Calculated properties

Within r2SCAN, Ga6Ca5O14 (Cmc21) is found to have a r²SCAN fraction of the positive part of CTE(300 K) compensated by modes with γi < 0 of 3 % and an orientationally averaged coefficient of linear thermal expansion αL at 300 K from fully quasiharmonic r²SCAN calculations of 6.7 10⁻⁶/K. Within r2SCAN, B21O24N5 (P312) is found to have a r²SCAN fraction of the positive part of CTE(300 K) compensated by modes with γi < 0 of 317 % and an orientationally averaged coefficient of linear thermal expansion αL at 300 K from fully quasiharmonic r²SCAN calculations of -5.1 10⁻⁶/K. Within r2SCAN, MgZrB2O6 (R-3) is found to have a r²SCAN fraction of the positive part of CTE(300 K) compensated by modes with γi < 0 of 3 % and an orientationally averaged coefficient of linear thermal expansion αL at 300 K from fully quasiharmonic r²SCAN calculations of 6.6 10⁻⁶/K. Within r2SCAN, Sn2ZrO6 (Cmmm) is found to have a r²SCAN fraction of the positive part of CTE(300 K) compensated by modes with γi < 0 of 20 % and a r2SCAN-calculated κph/CLTE at T = 300 K of 8.68 MW/m. Ta7GdO19 (P-6c2) was studied in r2SCAN, where its r²SCAN fraction of the positive part of CTE(300 K) compensated by modes with γi < 0 equals 2 % and its orientationally averaged coefficient of linear thermal expansion αL at 300 K from fully quasiharmonic r²SCAN calculations equals 6.1 10⁻⁶/K. lithium phosphide (Fm-3m) was studied in r2SCAN+rVV10, where its r²SCAN fraction of the positive part of CTE(300 K) compensated by modes with γi < 0 equals 0.00 % and its product of the modulus of elasticity E and the squared mean coefficient of linear thermal expansion at 300 K from r2SCAN with van der Waals corrections equals 126.7 J/(m³ K²). Within r2SCAN, TbB3O6 (Pca21) is found to have a r²SCAN fraction of the positive part of CTE(300 K) compensated by modes with γi < 0 of 0.00 %, an orientationally averaged coefficient of linear thermal expansion αL at 300 K from fully quasiharmonic r²SCAN calculations of 5.8 10⁻⁶/K, a r2SCAN linear thermal expansion coefficient (LTEC) along the direction of maximum expansion at 300 K of 7.6 10⁻⁶/K, a min. directional CLTE (r2SCAN, 300 K) of 4.3 10⁻⁶/K and a r2SCAN linear CTE along the least expanding axis at 300 K of 4.3 10⁻⁶/K. Within r2SCAN, TmPr3 (Pm-3m) is found to have a r²SCAN fraction of the positive part of CTE(300 K) compensated by modes with γi < 0 of 3 % and an orientationally averaged coefficient of linear thermal expansion αL at 300 K from fully quasiharmonic r²SCAN calculations of 8.6 10⁻⁶/K. Within r2SCAN, CaHgO2 (R-3m) is found to have a r²SCAN fraction of the positive part of CTE(300 K) compensated by modes with γi < 0 of 4 % and an orientationally averaged coefficient of linear thermal expansion αL at 300 K from fully quasiharmonic r²SCAN calculations of 9.3 10⁻⁶/K. Within r2SCAN, ZnGeTeO6 (P312) is found to have a r²SCAN fraction of the positive part of CTE(300 K) compensated by modes with γi < 0 of 0.00 % and an orientationally averaged coefficient of linear thermal expansion αL at 300 K from fully quasiharmonic r²SCAN calculations of 9.4 10⁻⁶/K. Al10Si2O19 (Pm) was studied in r2SCAN, where its r²SCAN fraction of the positive part of CTE(300 K) compensated by modes with γi < 0 equals 15 % and its orientationally averaged coefficient of linear thermal expansion αL at 300 K from fully quasiharmonic r²SCAN calculations equals 2.9 10⁻⁶/K. Al2GaNi (Pnma) was studied in r2SCAN, where its r²SCAN fraction of the positive part of CTE(300 K) compensated by modes with γi < 0 equals 0.00 % and its orientationally averaged coefficient of linear thermal expansion αL at 300 K from fully quasiharmonic r²SCAN calculations equals 13.2 10⁻⁶/K. Within r2SCAN+rVV10, K3Na3Bi2 (P-4m2) is found to have a r²SCAN fraction of the positive part of CTE(300 K) compensated by modes with γi < 0 of 0.00 % and a (∂T/∂P)_S at 300 K (r2SCAN+vdW) of 26.9 K/GPa. Within r2SCAN, Sc3Se2S2 (C2/m) is found to have a r²SCAN fraction of the positive part of CTE(300 K) compensated by modes with γi < 0 of 0.00 % and an orientationally averaged coefficient of linear thermal expansion αL at 300 K from fully quasiharmonic r²SCAN calculations of 12.4 10⁻⁶/K.